Calculated properties

A surface O atom (bonded to Hf, and to Hf of the adsorbate; 0.1 Å above the adsorbate-free surface's top heavy atom) beside the adsorbed product of the step O-H* + O-HfCl3* → (O)2HfCl2* + HCl (earlier: HfCl4 binds at O-H and loses Cl as HCl) on hydroxylated monoclinic HfO2(-111) surface (2.3 terminal OH/nm², 2.3 bridging OH/nm²) (coverage 0.76 per nm²) was studied in r2SCAN ΔSCF on r2SCAN+rVV10 geometries (remark: its lab check passed, but had no case like this; the product may have lower forms), where its core-level O 1s binding energy (from the vacuum level of the adsorbate-free surface, calibrated to one measured line) equals 535.09 eV, its core-level O 1s binding-energy shift (relative to the substrate's own line) equals -0.11 eV, its initial-state part of the O 1s shift (relative to the substrate's own line) equals -0.28 eV and its final-state (screening) part of the O 1s shift (relative to the substrate's own line) equals 0.17 eV. Within PBEsol ΔSCF on r2SCAN+rVV10 geometries, a surface O atom (bonded to Si, and to C of the adsorbate; accepting an H bond from O; 0.9 Å below the adsorbate-free surface's top heavy atom) beside reacted HCHO (inserted into a surface Si-O bond) on amorphous SiO2 bearing 4.1 OH groups per square nanometer (coverage 0.69 per nm²) (remark: its lab check passed, but had no case like this; one small patch, and a learned potential made the glass; the surface is metastable, as it has a lower form; other products may be lower) is found to have a core-level O 1s binding energy (from the vacuum level of the adsorbate-free surface, calibrated to one measured line) of 538.83 eV and a core-level O 1s binding-energy shift (relative to the substrate's own line) of 0.67 eV. A surface O atom (bonded to 5 Al; 2.2 Å below the adsorbate-free surface's top heavy atom) beside reacted ZnEt2 (split into C2H5Zn (on O) and C2H5 (on Al)) on clean (0001) face of Al2O3 in the alpha phase (coverage 0.73 per nm²) was studied in r2SCAN ΔSCF on r2SCAN+rVV10 geometries (remark: its lab check passed, but had no case like this; other products may be lower), where its core-level O 1s binding energy (from the vacuum level of the adsorbate-free surface, calibrated to one measured line) equals 535.71 eV, its core-level O 1s binding-energy shift (relative to the substrate's own line) equals 0.37 eV, its initial-state part of the O 1s shift (relative to the substrate's own line) equals 0.46 eV and its final-state (screening) part of the O 1s shift (relative to the substrate's own line) equals -0.09 eV.